Relaxed structures from a DFT study of a P vacancy near the interface of Al2O3 on In-terminated InP(001)

They can include metastable forms and reference structures, such as a clean host or a free molecule. Learned potentials proposed many of the starting structures, and made any amorphous part.

A periodic cell (Al58H2In56O98P47, charge +1), relaxed in r2SCAN:
261
Lattice="11.8136 0 0 0 11.8136 0 0.3338 0.4991 31.6408" pbc="T T T"
In 11.72 6.295 0.049
In 0.412 0.08 0.147
In 6.475 5.635 0.074
O 7.444 10.436 0.073
In 2.593 3.195 0.32
In 5.832 11.673 0.464
In 8.784 8.97 0.664
In 2.878 9.044 1.018
P 4.427 4.687 1.492
P 7.321 1.634 1.58
P 10.475 10.583 1.668
P 1.237 1.773 1.899
P 7.476 7.187 1.877
P 1.327 7.331 1.87
P 4.438 10.536 2.186
In 8.933 0.194 3.099
In 5.854 3.231 3.074
In 11.431 3.458 3.2
In 9.214 5.694 3.215
In 3.041 5.96 3.247
In 6.033 8.815 3.342
In 11.726 9.051 3.269
In 2.801 0.351 3.391
P 7.473 10.497 4.624
P 4.491 1.731 4.675
P 10.277 1.682 4.688
P 7.393 4.549 4.661
P 1.473 4.551 4.678
P 10.333 7.498 4.715
P 1.442 10.491 4.738
P 4.398 7.504 4.755
In 5.95 0.156 6.11
In 11.772 0.201 6.168
In 2.97 3.136 6.193
In 8.796 3.08 6.21
In 5.95 6.037 6.176
In 0.072 6.094 6.184
In 2.953 9.045 6.214
In 8.892 9.027 6.175
P 1.485 1.647 7.641
P 10.347 4.595 7.614
P 7.398 7.561 7.641
P 4.463 10.53 7.631
P 7.363 1.605 7.691
P 4.452 4.602 7.668
P 1.503 7.568 7.695
P 10.344 10.513 7.664
In 2.976 0.185 9.126
In 11.824 3.14 9.12
In 2.995 6.089 9.148
In 8.904 6.091 9.109
In 5.927 9.044 9.127
In 11.824 9.051 9.149
In 8.882 0.166 9.16
In 5.92 3.129 9.153
P 4.438 1.665 10.622
P 10.374 1.654 10.619
P 1.48 4.635 10.602
P 7.421 4.631 10.597
P 4.477 7.553 10.622
P 10.366 7.556 10.623
P 1.486 10.537 10.612
P 7.403 10.504 10.626
In 2.953 9.024 12.044
In 5.963 0.222 12.084
In 2.961 3.171 12.069
In 8.918 3.176 12.069
In 5.979 6.104 12.119
In 11.845 6.099 12.129
In 8.888 9.028 12.096
In 11.841 12.003 12.135
P 7.446 1.729 13.547
P 4.45 10.505 13.462
P 1.483 1.743 13.574
P 4.467 4.616 13.558
P 10.383 4.607 13.618
P 7.48 7.546 13.633
P 1.501 7.602 13.606
P 10.329 10.511 13.594
In 3.024 12.032 14.891
In 8.91 0.267 15.048
In 3.001 6.093 15.025
In 5.985 9.145 14.955
In 5.934 3.148 15.053
In 11.759 9.005 15.1
In 11.834 3.162 15.161
In 8.942 6.041 15.158
P 4.627 1.445 16.442
P 4.601 7.565 16.431
P 1.401 10.718 16.358
P 7.278 10.744 16.462
P 10.397 1.62 16.65
P 7.412 4.55 16.633
P 1.565 4.673 16.573
P 10.479 7.426 16.731
In 2.965 9.105 17.439
In 8.819 9.108 17.547
In 3.05 2.922 17.651
In 6.324 6.431 17.949
In 0.338 0.423 18.169
In 8.834 2.971 18.152
In 6.037 0.342 18.446
In 0.46 6.15 18.413
O 1.487 7.934 18.362
O 7.291 8.103 18.614
O 1.502 2.028 18.788
O 7.759 1.397 19.157
O 4.439 3.305 19.155
H 9.613 4.032 19.278
O 2.648 10.151 19.296
O 8.605 10.236 19.372
O 3.387 5.991 19.654
Al 1.285 8.987 19.738
O 4.307 0.681 19.771
O 5.608 10.241 19.81
O 0.687 4.615 19.903
Al 7.117 9.299 19.919
Al 4.599 4.817 19.983
O 6.079 5.816 19.967
O 11.39 9.355 19.988
O 11.523 11.798 20.104
Al 1.105 2.933 20.234
Al 10.077 10.672 20.324
Al 3.949 10.843 20.309
Al 4.357 2.231 20.746
O 11.724 6.981 20.651
Al 7.938 1.428 20.964
O 11.4 2.484 21.027
O 6.228 2.179 21.149
Al 3.077 6.816 21.117
O 2.261 8.337 21.089
O 2.579 2.947 21.226
O 9.506 0.475 21.346
Al 0.434 5.521 21.385
O 7.143 8.252 21.404
Al 6.19 6.724 21.521
Al 10.944 8.366 21.508
O 4.744 4.029 21.584
O 9.555 9.595 21.648
O 8.509 3.078 21.704
Al 11.359 0.804 21.776
O 3.162 10.673 21.981
Al 10.237 3.278 22.139
Al 6.677 3.692 22.123
O 2.103 5.667 22.128
O 4.528 6.933 22.128
O 7.285 11.978 22.18
O 4.243 1.202 22.374
O 10.908 4.911 22.392
O 1.212 0.923 22.563
Al 3.057 4.089 22.582
O 6.913 5.463 22.556
O 9.826 7.417 22.644
Al 2.155 9.276 22.602
Al 8.443 8.606 22.702
O 0.336 9.096 22.673
Al 5.925 1.106 22.82
Al 8.932 11.541 23.025
Al 2.826 12.147 23.021
O 10.824 11.513 23.231
O 10.927 2.359 23.491
O 6.492 2.71 23.591
Al 10.24 6.045 23.629
O 1.589 3.746 23.759
O 2.889 8.145 23.781
O 4.137 4.783 23.855
Al 3.804 6.595 23.925
O 8.518 10.014 23.898
Al 0.982 2.071 23.951
Al 11.776 10.27 23.963
O 7.577 7.741 24.072
O 8.784 1.114 24.22
Al 7.246 6.031 24.235
O 1.793 10.382 24.229
O 8.933 5.216 24.458
O 6.084 0.485 24.618
O 2.747 1.269 24.567
O 11.713 6.406 24.568
Al 7.281 1.769 24.83
Al 1.156 5.13 24.84
O 5.285 6.843 24.88
Al 10.249 1.662 25.129
Al 2.413 9.02 25.242
Al 8.166 8.996 25.326
O 12.03 1.46 25.427
Al 5.014 4.688 25.385
O 6.771 4.802 25.431
O 2.592 5.98 25.355
O 10.996 9.599 25.391
O 6.347 9.633 25.652
O 9.456 7.628 25.765
Al 8.479 4.14 25.892
Al 11.388 7.81 25.855
O 10.16 3.33 26.022
Al 5.425 8.19 26.04
Al 3.646 1.509 26.073
O 4.551 3.094 26.142
Al 6.006 11.311 26.079
O 7.776 2.512 26.31
O 1.015 4.338 26.45
O 1.263 8.377 26.386
O 3.755 8.791 26.355
O 9.697 0.479 26.59
O 4.515 11.924 26.79
Al 10.294 10.517 26.868
Al 0.763 1.012 26.994
O 4.485 5.462 27.022
O 8.616 9.726 26.951
Al 2.623 5.16 27.082
Al 11.416 3.6 27.242
O 11.148 6.534 27.15
Al 9.397 6.628 27.198
O 12.092 11.203 27.207
O 2.362 1.566 27.336
O 6.575 7.57 27.32
O 8.645 5.066 27.425
O 6.864 12.099 27.465
Al 8.349 1.276 27.658
Al 2.658 8.168 27.764
Al 4.761 3.78 27.889
O 11.504 1.991 28.048
O 2.016 6.493 28.08
Al 5.524 6.452 28.325
Al 7.838 8.79 28.323
O 10.903 9.378 28.327
O 3.029 3.922 28.375
Al 0.362 6.151 28.486
Al 5.308 0.557 28.561
O 4.83 2.236 28.647
O 6.099 4.754 28.648
O 4.232 7.746 28.605
O 8.959 7.401 28.674
Al 0.487 10.332 28.695
O 11.623 4.48 28.817
O 2.094 9.594 28.849
O 8.305 2.742 28.886
Al 7.802 4.434 28.872
Al 2.994 2.093 28.988
O 6.484 9.752 29.037
O 9.072 12.184 29.184
Al 10.702 1.051 29.363
O 3.633 12.09 29.379
Al 10.194 8.318 29.649
O 11.77 7.274 29.698
Al 5.294 8.642 29.719
O 8.806 9.519 29.84
Al 7.764 11.002 29.921
O 11.849 11.622 29.864
O 6.141 7.115 30.015
Al 3.04 10.612 30.011
O 6.364 12.203 30.026
O 1.624 2.288 30.167
Al 0.337 3.502 30.228
O 10.749 2.368 30.63
O 8.089 4.799 30.605
O 4.235 9.523 30.757
H 4.085 2.947 30.872
In 8.653 2.761 31.009
O 0.939 4.762 31.343
O 10.324 8.009 31.444
O 2.108 10.866 31.471

A periodic cell (Al58H2In56O98P47, charge +1), relaxed in r2SCAN:
261
Lattice="11.8136 0 0 0 11.8136 0 0.3338 0.4991 31.6408" pbc="T T T"
In 6.458 5.613 0.018
O 7.398 10.553 0.046
H 4.288 1.401 0.053
In 9.142 3.078 0.083
In 11.406 6.256 0.152
In 0.143 11.647 0.282
In 5.866 0.136 0.363
In 2.954 2.564 0.47
In 8.569 8.964 0.613
In 2.889 9.048 0.962
P 4.448 4.487 1.391
P 7.535 1.758 1.609
P 1.323 7.274 1.764
P 10.327 10.407 1.788
P 1.165 1.582 1.913
P 7.368 7.138 1.886
P 4.515 10.546 2.08
In 5.938 3.157 3.098
In 3.002 5.845 3.119
In 8.895 0.175 3.168
In 11.443 3.377 3.204
In 9.146 5.666 3.219
In 5.954 8.816 3.338
In 11.745 8.918 3.282
In 2.832 0.197 3.387
P 4.48 1.67 4.646
P 1.468 4.497 4.647
P 7.436 10.446 4.644
P 10.294 1.63 4.721
P 7.379 4.523 4.706
P 4.347 7.4 4.681
P 10.313 7.419 4.727
P 1.431 10.397 4.744
In 5.922 0.112 6.12
In 11.792 0.139 6.18
In 8.8 3.038 6.226
In 2.974 3.078 6.169
In 5.916 6.016 6.175
In 11.877 6.024 6.184
In 2.945 8.943 6.196
In 8.879 8.984 6.174
P 1.494 1.603 7.636
P 10.347 4.545 7.628
P 7.381 7.524 7.637
P 4.441 10.46 7.615
P 7.351 1.56 7.688
P 4.434 4.558 7.657
P 1.487 7.503 7.694
P 10.338 10.465 7.661
In 5.913 3.094 9.147
In 11.83 3.092 9.126
In 8.896 6.056 9.105
In 5.921 9.01 9.129
In 11.82 9.006 9.147
In 2.978 11.948 9.12
In 2.987 6.041 9.153
In 8.878 11.94 9.157
P 4.434 1.627 10.613
P 10.369 1.615 10.617
P 1.475 4.596 10.608
P 7.413 4.598 10.59
P 4.469 7.518 10.618
P 10.358 7.52 10.62
P 1.48 10.5 10.606
P 7.397 10.472 10.624
In 2.953 8.997 12.043
In 5.965 0.198 12.085
In 2.965 3.136 12.068
In 8.917 3.15 12.064
In 5.978 6.078 12.116
In 11.842 6.071 12.13
In 8.888 9.002 12.094
In 11.841 11.971 12.134
P 7.445 1.71 13.544
P 4.447 10.484 13.459
P 1.481 1.718 13.569
P 4.465 4.593 13.552
P 10.378 4.584 13.615
P 7.476 7.524 13.628
P 1.497 7.581 13.602
P 10.327 10.488 13.591
In 3.027 12.017 14.891
In 8.915 0.253 15.045
In 3.005 6.078 15.021
In 5.989 9.131 14.953
In 5.937 3.136 15.052
In 11.763 8.992 15.102
In 11.837 3.146 15.157
In 8.942 6.027 15.156
P 4.625 1.439 16.44
P 4.604 7.555 16.425
P 1.402 10.711 16.357
P 7.277 10.738 16.455
P 10.402 1.607 16.645
P 7.41 4.547 16.631
P 1.563 4.667 16.567
P 10.476 7.419 16.727
In 2.974 9.102 17.436
In 8.825 9.112 17.547
In 3.054 2.924 17.649
In 6.333 6.437 17.95
In 8.845 2.973 18.141
In 0.352 0.427 18.173
In 6.042 0.349 18.447
In 0.463 6.158 18.406
O 1.487 7.942 18.355
O 7.289 8.117 18.611
O 1.506 2.039 18.792
O 7.767 1.406 19.145
O 4.437 3.332 19.149
H 9.637 4.044 19.248
O 2.654 10.162 19.284
O 8.611 10.251 19.363
O 3.399 6.027 19.65
Al 1.286 8.997 19.732
O 4.305 0.704 19.757
O 5.612 10.264 19.802
O 0.7 4.635 19.897
Al 7.121 9.318 19.916
Al 4.6 4.842 19.981
O 6.087 5.833 19.968
O 11.393 9.374 19.976
O 11.532 11.815 20.104
Al 1.111 2.952 20.236
Al 10.081 10.693 20.32
Al 3.947 10.866 20.3
O 11.738 7.006 20.645
Al 4.359 2.255 20.738
Al 7.944 1.45 20.953
O 11.4 2.507 21.019
O 6.233 2.206 21.126
Al 3.09 6.848 21.116
O 2.265 8.364 21.086
O 2.585 2.98 21.227
O 9.509 0.494 21.333
Al 0.453 5.546 21.378
O 7.153 8.275 21.4
Al 6.2 6.748 21.521
Al 10.951 8.389 21.503
O 4.751 4.057 21.581
O 9.561 9.611 21.638
O 8.518 3.103 21.686
Al 11.362 0.828 21.773
O 3.158 10.703 21.969
Al 10.244 3.308 22.134
Al 6.684 3.718 22.103
O 2.118 5.696 22.122
O 4.54 6.97 22.127
O 7.287 12.003 22.166
O 4.246 1.224 22.354
O 10.93 4.938 22.384
O 6.936 5.486 22.545
O 1.214 0.959 22.557
Al 3.069 4.122 22.588
O 9.841 7.439 22.645
Al 2.153 9.308 22.597
Al 8.454 8.629 22.7
O 0.336 9.125 22.672
Al 5.926 1.132 22.804
Al 2.826 0.365 23.01
Al 8.934 11.57 23.02
O 10.827 11.539 23.219
O 10.938 2.393 23.487
O 6.489 2.739 23.566
Al 10.279 6.071 23.628
O 1.601 3.786 23.77
O 2.883 8.179 23.779
Al 0.988 2.109 23.949
O 4.148 4.827 23.855
Al 3.813 6.64 23.924
O 8.523 10.039 23.89
Al 11.774 10.302 23.965
O 7.587 7.763 24.067
O 8.791 1.15 24.196
Al 7.322 6.043 24.214
O 1.795 10.424 24.218
O 8.98 5.226 24.446
O 2.759 1.321 24.546
O 6.074 0.52 24.593
O 11.736 6.439 24.581
Al 7.284 1.803 24.803
Al 1.175 5.162 24.867
O 5.266 6.888 24.902
Al 10.259 1.701 25.124
Al 2.414 9.066 25.236
Al 8.168 9.026 25.325
O 12.044 1.486 25.425
Al 5.052 4.77 25.379
O 6.809 4.859 25.423
O 2.618 6.018 25.375
O 11.003 9.639 25.403
O 6.345 9.676 25.65
O 9.467 7.652 25.764
Al 8.52 4.167 25.908
Al 11.394 7.848 25.865
Al 3.65 1.588 26.044
O 10.208 3.364 26.031
O 4.604 3.145 26.138
Al 5.422 8.233 26.057
Al 5.994 11.36 26.063
O 7.792 2.555 26.26
O 1.271 8.417 26.383
O 3.756 8.872 26.35
O 9.728 0.526 26.549
O 1.032 4.393 26.477
O 4.5 12.001 26.785
O 8.624 9.764 26.943
Al 10.29 10.57 26.881
Al 0.753 1.058 27.006
O 4.56 5.518 27.039
Al 2.657 5.242 27.093
O 11.16 6.588 27.181
Al 9.401 6.656 27.205
O 12.089 11.247 27.228
O 2.352 1.666 27.309
Al 11.438 3.649 27.284
O 6.617 7.609 27.304
O 8.691 5.085 27.44
O 6.851 12.183 27.407
Al 8.377 1.312 27.62
Al 2.671 8.237 27.764
Al 4.842 3.839 27.871
O 11.561 2.043 28.119
O 2.028 6.564 28.105
O 3.1 4.003 28.322
Al 5.608 6.469 28.317
Al 7.834 8.825 28.303
O 10.894 9.419 28.364
Al 5.284 0.634 28.521
Al 0.373 6.223 28.519
O 4.269 7.782 28.552
O 4.837 2.325 28.715
O 6.222 4.752 28.658
O 8.956 7.447 28.665
Al 0.464 10.393 28.725
O 8.625 2.713 28.762
O 2.083 9.661 28.846
Al 3.001 2.226 28.919
Al 7.94 4.297 28.907
O 11.74 4.522 28.867
O 6.474 9.786 28.987
O 9.06 12.073 29.069
Al 10.566 1.127 29.365
O 3.548 12.209 29.36
Al 10.161 8.355 29.657
Al 5.284 8.693 29.68
O 11.738 7.287 29.778
O 8.749 9.527 29.879
Al 7.736 11.052 29.881
O 11.799 11.699 29.875
O 6.325 12.212 29.947
O 6.13 7.155 30.012
Al 3.012 10.706 29.998
O 1.934 2.772 30.339
Al 12.117 3.536 30.32
O 8.208 4.847 30.621
O 10.872 2.271 30.723
O 4.217 9.594 30.696
O 10.171 8.036 31.451
O 2.066 10.881 31.473
O 11.455 4.647 31.602

A periodic cell (Al58H2In56O98P47, charge +1), relaxed in r2SCAN:
261
Lattice="11.8136 0 0 0 11.8136 0 0.3338 0.4991 31.6408" pbc="T T T"
O 7.8 10.754 0.103
In 8.919 2.929 0.171
In 2.729 3.454 0.183
In 11.315 6.388 0.205
In 5.996 11.8 0.414
In 2.89 9.052 0.993
P 9.16 5.317 1.147
In 8.88 9.299 1.065
P 4.652 4.894 1.465
P 7.365 1.705 1.742
P 1.683 1.677 1.76
P 1.286 7.378 1.869
P 10.666 10.86 1.903
P 4.648 10.462 2.063
In 5.922 3.364 3.099
In 3.195 6.164 3.17
In 6.433 8.936 3.247
In 8.978 0.345 3.271
In 8.636 6.489 3.333
In 0.082 9.172 3.33
In 3.136 0.275 3.367
In 0.424 2.906 3.513
P 4.585 1.853 4.717
P 1.657 4.744 4.701
P 7.368 4.773 4.716
P 4.599 7.714 4.666
P 10.378 1.846 4.792
P 10.382 7.69 4.752
P 1.602 10.623 4.783
P 7.536 10.68 4.776
In 0.08 0.283 6.239
In 6.028 0.34 6.212
In 3.078 3.243 6.249
In 8.914 3.374 6.236
In 0.103 6.202 6.187
In 3.125 9.168 6.21
In 5.929 6.212 6.253
In 8.955 9.19 6.273
P 1.596 7.69 7.645
P 1.566 1.775 7.686
P 7.491 1.821 7.692
P 4.5 4.729 7.732
P 10.445 4.768 7.698
P 7.452 7.689 7.692
P 10.435 10.644 7.728
P 4.553 10.667 7.69
In 3.043 0.294 9.177
In 8.95 0.323 9.186
In 11.898 3.246 9.176
In 6.002 3.262 9.198
In 3.015 6.209 9.183
In 8.95 6.241 9.177
In 0.111 9.145 9.166
In 5.993 9.168 9.187
P 4.51 1.784 10.644
P 1.532 4.748 10.646
P 7.484 4.753 10.643
P 4.521 7.66 10.641
P 1.548 10.64 10.642
P 7.477 10.64 10.644
P 10.436 1.772 10.66
P 10.444 7.682 10.653
In 6.01 0.319 12.118
In 3.013 3.265 12.103
In 8.96 3.274 12.114
In 2.995 9.111 12.08
In 8.941 9.144 12.124
In 11.883 0.275 12.171
In 6.01 6.208 12.154
In 11.88 6.192 12.174
P 4.493 10.591 13.475
P 1.524 1.83 13.591
P 7.486 1.819 13.573
P 4.507 4.709 13.583
P 10.421 4.696 13.649
P 7.524 7.643 13.641
P 1.539 7.689 13.632
P 10.373 10.606 13.629
In 3.049 0.285 14.909
In 6.008 9.213 14.976
In 8.928 0.343 15.083
In 5.957 3.221 15.079
In 3.018 6.161 15.056
In 11.781 9.069 15.135
In 11.852 3.226 15.191
In 8.965 6.123 15.186
P 4.653 1.505 16.443
P 4.622 7.626 16.442
P 1.433 10.774 16.37
P 7.297 10.802 16.475
P 7.445 4.606 16.642
P 1.58 4.732 16.59
P 10.417 1.681 16.674
P 10.507 7.485 16.749
In 2.974 9.145 17.465
In 3.035 2.944 17.644
In 8.823 9.144 17.555
In 6.319 6.451 17.964
In 0.324 0.426 18.197
In 8.839 3.007 18.188
O 1.483 7.976 18.36
In 6.029 0.361 18.462
In 0.494 6.175 18.471
O 7.292 8.128 18.597
O 1.494 2.037 18.767
O 7.768 1.408 19.142
O 4.412 3.317 19.148
H 9.582 4.095 19.308
O 2.637 10.165 19.32
O 8.589 10.256 19.373
O 4.28 0.677 19.744
O 3.311 5.981 19.67
Al 1.278 9.01 19.755
O 5.595 10.247 19.805
O 0.663 4.593 19.903
Al 7.105 9.305 19.922
Al 4.545 4.823 19.991
O 6.014 5.835 19.958
O 11.376 9.338 19.991
O 11.508 11.785 20.116
Al 1.075 2.912 20.227
Al 10.066 10.662 20.336
Al 3.942 10.844 20.33
O 11.694 6.942 20.628
Al 4.33 2.227 20.73
Al 7.92 1.405 20.954
O 11.357 2.463 20.979
O 6.201 2.157 21.112
Al 3.025 6.798 21.149
O 2.219 8.324 21.107
O 2.543 2.917 21.222
O 9.484 0.444 21.35
Al 0.392 5.485 21.392
O 7.104 8.231 21.38
Al 6.141 6.713 21.534
Al 10.916 8.333 21.498
O 4.7 4.004 21.577
O 9.521 9.553 21.624
O 8.476 3.049 21.69
Al 11.315 0.807 21.823
O 3.145 10.626 22.002
Al 10.204 3.248 22.109
Al 6.633 3.657 22.111
O 2.053 5.634 22.142
O 4.479 6.894 22.145
O 7.245 11.927 22.122
O 4.217 1.161 22.323
O 10.871 4.872 22.391
O 1.192 0.878 22.542
O 6.853 5.422 22.534
Al 3.003 4.053 22.586
O 9.805 7.375 22.623
Al 2.109 9.239 22.643
Al 8.411 8.556 22.675
O 0.287 9.049 22.68
Al 5.893 1.048 22.785
Al 8.884 11.491 23.011
Al 2.809 12.12 22.982
O 10.776 11.455 23.254
O 10.916 2.25 23.402
O 6.423 2.653 23.561
Al 10.182 6.003 23.631
O 1.542 3.698 23.764
O 2.825 8.077 23.807
O 4.075 4.717 23.871
O 8.462 9.96 23.868
Al 0.988 2.007 23.953
Al 3.745 6.531 23.972
O 7.534 7.676 24.008
Al 11.71 10.198 23.995
O 8.723 1.102 24.15
Al 7.164 5.982 24.227
O 1.722 10.3 24.263
O 8.862 5.153 24.399
O 2.728 1.208 24.53
O 6.05 0.403 24.566
O 11.646 6.329 24.599
Al 7.216 1.716 24.801
Al 1.107 5.068 24.876
O 5.237 6.791 24.878
Al 10.229 1.583 25.047
Al 2.332 8.94 25.279
Al 8.098 8.915 25.283
O 12.004 1.384 25.395
Al 4.968 4.542 25.383
O 6.718 4.725 25.399
O 2.539 5.919 25.406
O 10.925 9.511 25.416
O 6.276 9.521 25.583
Al 8.459 4.078 25.829
O 9.367 7.535 25.75
O 10.142 3.266 25.921
Al 11.3 7.722 25.876
Al 5.981 11.2 26.023
Al 3.617 1.368 26.051
O 4.55 2.93 26.115
Al 5.332 8.118 26.064
O 7.727 2.461 26.266
O 1.177 8.273 26.407
O 3.662 8.703 26.404
O 9.677 12.207 26.442
O 0.956 4.26 26.464
O 4.48 11.776 26.735
O 8.512 9.67 26.894
Al 10.204 10.461 26.882
Al 0.68 0.949 26.993
O 4.439 5.288 27.021
Al 11.315 3.582 27.236
Al 2.54 5.067 27.157
O 11.034 6.516 27.218
Al 9.269 6.594 27.234
O 6.507 7.407 27.248
O 12.009 11.139 27.228
O 2.323 1.417 27.303
O 8.65 4.961 27.385
O 6.85 12.027 27.379
Al 8.383 1.147 27.51
Al 2.538 8.043 27.783
Al 4.755 3.592 27.861
O 11.489 1.991 28.033
O 1.851 6.392 28.159
Al 7.564 8.792 28.224
Al 5.532 6.245 28.26
O 3.015 3.763 28.366
O 10.725 9.431 28.436
O 6.18 4.515 28.537
Al 5.3 12.118 28.511
O 4.82 2.032 28.623
Al 11.999 6.147 28.606
O 4.112 7.457 28.579
O 5.996 9.623 28.632
O 8.81 2.525 28.654
Al 7.906 4.036 28.745
O 8.778 7.413 28.662
O 11.594 4.43 28.844
Al 0.328 10.378 28.786
Al 2.993 1.909 28.928
O 1.919 9.495 28.88
O 9.128 11.984 28.995
Al 10.451 1.304 29.341
O 3.61 11.92 29.342
Al 5.128 8.47 29.603
Al 9.895 8.425 29.677
O 11.371 7.166 29.838
O 8.336 9.457 29.752
O 11.685 11.765 29.863
O 6.115 7.004 29.954
Al 2.967 10.465 29.971
Al 7.949 11.124 29.972
O 6.383 12.006 30.002
O 1.7 2.192 30.176
Al 0.484 3.504 30.204
O 8.08 4.473 30.437
O 4.112 9.324 30.72
O 10.849 2.468 30.757
H 4.244 3.213 30.786
O 1.117 4.746 31.308
O 2.072 10.836 31.444
In 7.105 6.022 31.474
O 10.23 8.584 31.454
In 0.794 0.655 31.626
